DFT results

Crystal; Space group; System; Functional; Remark; Result
wurtzite gallium mononitride; -; beryllium at the gallium position complexed with germanium at the gallium position (Be_Ga–Ge_Ga), charge state 0; r2SCAN meta-GGA; -; "Bader charge of N (one atom 1.1 Å from the defect's centre) -1.69 e; Bader charge of N (one atom 2.0 Å from the defect's centre) -1.74 e; Bader charge of N (mean over 2 atoms 2.5 Å from the defect's centre) -1.61 e; Bader charge of Ga (mean over 2 atoms 2.7 Å from the defect's centre) 1.61 e; Bader charge of N (mean over 2 atoms 2.9 Å from the defect's centre) -1.74 e; Bader charge of N (one atom 3.3 Å from the defect's centre) -1.61 e"
diamond-cubic Ge; Fd-3m; Ga on Ge's site next to N on Ge's site, at the measured lattice, charge 0, atom: N with 3 Ge at 2.08 to 2.09 Å and 1 Ga at 2.18 Å, part of the defect; r2SCAN meta-GGA; -; Bader charge of N (ground state) -1.34 e
amorphous Si3N4 bearing 4.3 NH2 groups and 4.3 NH groups per square nanometer; -; "surface N atom (bonded to H and Si, and to C of the adsorbate; donating an H bond to N; 0.6 Å below the adsorbate-free surface's top heavy atom) beside reacted 2,2,6,6-tetramethyl-3,5-heptanedione (enol) (inserted into a surface Si-N bond), coverage = 0.43/nm2"; r²SCAN on r²SCAN+rVV10 geometries; "one small patch, and a learned potential made the glass; the surface is metastable, as it has a lower form; other products may be lower"; "Bader charge of N (ground state) -1.58 e; Bader charge of N (with the core hole, counting its charge) -1.40 e"
NH/TiN(111) (1 ML, bulk-continuation N sites); -; "surface N atom (bonded to H and 3 Ti, and to Al of the adsorbate; donating an H bond to N; 0.2 Å above the adsorbate-free surface's top heavy atom) beside intact adsorbed AlMe2(OiPr), coverage = 1.08/nm2"; r²SCAN on r²SCAN+rVV10 geometries; an idealized termination; "Bader charge of N (ground state) -1.73 e; Bader charge of N (with the core hole, counting its charge) -1.49 e"
pristine copper (111) substrate; -; N atom (bonded to 3 C and Al) of intact adsorbed AlH3(NEtMe2), coverage = 1.14/nm2; r²SCAN on r²SCAN+rVV10 geometries; "at best metastable, as a reacted form is lower; the hole is probably overscreened in this small cell"; "Bader charge of N (with the core hole, counting its charge) -1.20 e; adsorbate's gain of Bader electrons with the core hole (which overstates the charge transfer) 0.54"